LDA gives a Cl atom occupying a S lattice site (Cl_S) (site 3 of 3) in Mo4S3Te5 [Cm] (substitution level 1/6) (remark: doubtful: it includes the strain energy of another functional's geometry) a substitution energy of 0.88 eV.